First-principles data

With r2SCAN with HSE06 band edges, we obtain for As on Ga's site in zinc-blende GaP (F-43m) (in the growth that favours it most, with chemical potentials relative to the elements of 0 eV for As and -1.05 eV for Ga) (remark: the defect may not keep this charge in a larger cell; not checked against measurements) a formation energy E_f of the defect with charge -3 for a Fermi level at the top of the valence band of 9.00 eV.

With r2SCAN with half a core hole, we obtain for an O atom (neighbours Zn at 1.93 Å (which has 2 O), Zn at 2.05 Å (4 O), In at 2.14 Å (5 O), In at 2.15 Å (5 O); 3.14 Å from the defect) at an O vacancy (charge 0; the missing O was bonded to 1 In and 3 Zn; nearest metals Zn at 1.5 Å, Zn at 1.7 Å, Zn at 1.8 Å, In at 2.3 Å and Zn at 3.3 Å) in amorphous 1:1:4 indium-gallium-zinc oxide (1 eV broadening, energy scale calibrated to ZnO's measured peak) (remark: such values missed their lab check; a learned potential made the glass) an oxygen K-edge XAS onset (0.25 Mb cross-section threshold) of 531.42 eV, an O K-edge XAS centroid (528–548 eV) of 538.86 eV, an O K-edge NEXAFS peak position (1st of 3) of 533.4 eV, a hν at the 2nd of 3 O K-edge absorption maxima of 538.5 eV and a position of the 3rd of 3 oxygen K-edge X-ray absorption peaks of 545.4 eV.